1. scandium indium aluminum nitride (Sc3InAlN5) [R3m, no. 160]: rev-vdW-DF2 mean electron mass 0.47 electron masses
2. zirconium platinum iridium silicide (Zr2PtIr3Si4) [P-4m2, no. 115]: HISS+SOC volume 15.4 Å³ per atom